Computed values

formula; space group; system; functional; result
Zr6GeSb2; P-62m; (10-10) surface, 13.0 Å film; r2SCAN+SOC; density of states N(E) averaged over approximately E_F ± 0.2 eV 0.800 states/eV per atom
Mn3Ga2Al; Cmmm; neutral Mn vacancy (next to 4 Al, 4 Ga and 4 Mn), 36-atom cell; GGA-PBEsol; "density of states N(E) averaged over approximately E_F ± 0.4 eV 0.566 states/eV per atom; spin polarization near E_F -30.88 %; total spin magnetic moment of the cell 40.08 Bohr magnetons; maximum spin magnetic moment on a single atom 2.523 Bohr magnetons"
KLuO2; R-3m; neutral Lu-on-K antisite, 28-atom cell; LDA; "total spin magnetic moment of the cell 0.003 Bohr magnetons; maximum spin magnetic moment on a single atom 0.001 Bohr magnetons"
Ba3MgLa3Se8; R-3m; neutral V(La), 30-atom cell, from the pure elements; SevenNet-0 (machine-learned potential); formation energy E_f 5.1 eV